Calculated properties

crystal  space group  case  method  remark  specific surface energy [J m⁻²]  measured
TlAsTe2  R3m  (11-20) slab, 4.2 Å film  BEEF-vdW  doubtful: it includes the strain energy of another functional's geometry  0.14  -
WMoGeSi3  Cmcm  (010) slab, 7.9 Å film  DFT (PBEsol)  -  2.34  -
GeO2  C2/m  (100) slab, 13.7 Å film  DFT-LDA  doubtful: it includes the strain energy of another functional's geometry  1.06  -
InBN2  I-42d  (110) slab, 6.3 Å film  SevenNet-0+D3(BJ) (machine-learned potential)  -  1.03  -
La2RhSn4  Amm2  (110) slab, 6.5 Å film  HSE06 hybrid DFT  doubtful: it includes the strain energy of another functional's geometry  0.81  -
Hf2WTiO8  Cmm2  (100) slab, 10.0 Å film  r2SCAN meta-GGA  doubtful  1.22  -
ZrTi2V2N5  I4/mmm  (001) slab, 10.6 Å film  optB88-vdW  doubtful: it includes the strain energy of another functional's geometry  1.48  -
ZnSe  P4_2/mnm  (101) slab, 10.4 Å film  r²SCAN+D3(BJ)  -  0.56  ZnSe (F-43m): surface energy 0.6 J/m² ((110) face, fracture energy, fracture experiments)
BaCu2HfSe4  I222  (100) slab, 12.6 Å film  DFT (PBEsol)  -  0.42  -
TlTaSe3  Pnma  (001) slab, 14.7 Å film  PET-OMAD-S (machine-learned potential)  -  0.11  -
SbAs2Se6  C2/c  (010) slab, 10.4 Å film  PET-MAD-S 1.6 (machine-learned potential)  -  0.15  -
TiNb  P4/mmm  (110) surface, 14.5 Å film  r2SCAN meta-GGA  -  2.14  -
IrCoGe2  Fm-3m  (110) slab, 4.2 Å film  DFT-LDA  doubtful: it includes the strain energy of another functional's geometry  1.34  -
LaRh2P2  I4/mmm  (100) slab, 6.2 Å film  r2SCAN meta-GGA  -  1.50  -
CsScMnBr6  P312  (11-20) slab, 13.6 Å film  r2SCAN meta-GGA  -  0.15  -
SrSbAsO6  P312  (11-20) surface, 5.1 Å film  HSEsol  doubtful: it includes the strain energy of another functional's geometry  0.97  -